Computed values

Within optB88-vdW//rev-vdW-DF2, the reaction IrF2* + H* → IrF* + HF* on Al/Ir-terminated IrAl(110) (remark: this method puts whole depositions too far uphill) is found to have a ΔE of reaction with adsorbates at infinite separation of 0.59 eV. SiClF2* dissociation to SiClF* + F* over the Ru/Si-terminated CsCl-type RuSi(110) slab was studied in r²SCAN+rVV10//rev-vdW-DF2 (remark: not checked against measurements), where its ΔE of reaction with adsorbates at infinite separation equals 0.95 eV. Within r²SCAN+rVV10, the reaction O-[C6H15Si]* + Ru(EtCp)2 → O-Ru(EtCp)* + [C6H15Si]EtCp (Ru(EtCp)2 = bis(ethylcyclopentadienyl)ruthenium) at a full inhibitor layer of butyl(dimethylamino)dimethylsilane (bound by SiMe2(nBu)(NMe2) + H* → SiC6H15* + C2H7N; 0.7 per nm²) on model SiOCH: methylated a-SiO2, 2.8 Si-CH3 nm⁻², 1.4 OH nm⁻² (1.45 nm² cell) (remark: not checked against measurements; one patch of a glass that a learned potential made; the slab may have a lower form) is found to have an E(adsorbed products) − E(separated reactants) of 2.52 eV and a reaction energy including product desorption, relative to the separated reactants of 3.70 eV. Within r²SCAN+rVV10, the reaction Si-O + H2 → Si-H + H-O of one molecule with one Si-O bond in amorphous SiOC (9 at.% C, no H, modeled as Si42C10O64) (at one 1.7 Å bond picked for a low transition state, with the attacked Si bonded to 3 O and 1 C, and the leaving O to 2 Si at an angle of 125° to the bond) (remark: this method missed its lab check on reaction energies; the glass is a bond-switching model) is found to have an energy of reaction from the separated gas molecule and glass, negative when energetically favored of -0.38 eV. The reaction Mo(CO)6 → Mo(CO)5* + CO at a full inhibitor layer of HCOOH (bound by HCOOH + NH2* → CHO2* + NH3; 4.3 per nm²) on amorphous Si3N4 with 4.3 NH2 and 4.3 NH per nm² (1.16 nm² cell) was studied in optB88-vdW//r²SCAN+rVV10 (remark: not checked against measurements; its edge-sharing tetrahedra may be unusually reactive; one patch of a glass that a learned potential made; the separated products may be too high; the slab has a lower form), where its reaction energy including product desorption, relative to the separated reactants equals 0.58 eV. the reaction SiCl3* → SiCl2* + Cl* on Mo(110) was studied in optB88-vdW//rev-vdW-DF2 (remark: not checked against measurements), where its ΔE of reaction with adsorbates at infinite separation equals -0.87 eV. Within RPBE//rev-vdW-DF2, the surface reaction RhCl(CO)2(ads) + AlH2(ads) → Rh(CO)2(ads) + AlH2Cl(ads) on Rh(111) (remark: this method puts whole depositions too far uphill; a bond is so stretched that an adsorbate may be little more than its pieces) is found to have a ΔE of reaction with adsorbates at infinite separation of -1.04 eV. Within optB88-vdW//rev-vdW-DF2, the reaction CH3C(C)CH3* → CH3C(C)CH2* + H* on Al/Ni-terminated NiAl(110) (remark: not checked against measurements) is found to have a ΔE of reaction with adsorbates at infinite separation of 0.53 eV.